Calculated properties

Ga3AlP4 (P-43m), Rh on Ga's site, an ordered alloy / r2SCAN / shortest Rh–P separation, defect charge +2 2.28 Å / Rh displacement from the ideal lattice site, charge state +2 0.02 Å / shortest Rh–P separation, defect charge +1 2.30 Å / Rh displacement from the ideal lattice site, charge state +1 0.09 Å / shortest Rh–P separation, defect charge -2 2.30 Å / Rh displacement from the ideal lattice site, charge state -2 0.18 Å